Computed values

Compound, Case, Functional, Remark, Result
amorphous HfO₂ surface with 6.7 OH groups per nm², "band of the symmetric Mo-O stretch of O bonded to Hf and Mo (mixed with the bend of OH bonded to two Hf; 2 modes per cell) at the reacting site after the step O-H* + MoO2Cl2 → O-MoO2Cl* + HCl, 1.2 nm² surface cell", rev-vdW-DF2, "not checked against measurements; one small patch, and a learned potential made the glass; the product may have lower forms", surface-normal component of the infrared intensity per cell 110 km/mol
hydroxylated α-Al₂O₃(0001) slab carrying 15.3 bridging OH groups per square nanometer of surface, "O atom (in CH3AlClO3; bonded to O and C; accepting an H bond from O) of the adsorbed product of the step O-AlMeCl* + O3 → O-AlCl(CH2-OOOH)* (earlier: AlMe2Cl monomer binds at O-H and loses Me as CH4), adsorbed at a surface density of 0.73 × 10¹⁴ per cm²", PBEsol ΔSCF on r2SCAN+rVV10 geometries, "its lab check passed, but had no case like this; the product may have lower forms", "O 1s BE (vs. E_vac of the adsorbate-free surface, one-point calibration to experiment) 537.68 eV; binding energy offset of the oxygen 1s photoemission peak from the substrate's own peak 3.34 eV"
one P atom on free-standing h-BN monolayer with a four-atom pore (one N plus its three neighbours removed) lined by 6 substitutional O, -, HSE06-D3(BJ) on r2SCAN+rVV10 geometries, "r2SCAN+rVV10 missed the one such barrier measured; partly strain, at r2SCAN+rVV10's lattice constant", "transition-state energy for permeation relative to the free atom 1.80 eV; saddle-point energy for passage through the sheet, relative to the pristine-sheet adatom 1.97 eV"
"bare Ge(100), with buckled dimers (p(2×2))", "Al atom (bonded to 3 Cl, and to Ge of the surface) of intact adsorbed AlCl3, coverage 0.78 per nm²", PBEsol ΔSCF on r2SCAN+rVV10 geometries, not checked against measurements, Al 2p3/2 core-level shift with respect to Al bound to 3 Cl atoms in gaseous AlCl₃ -3.54 eV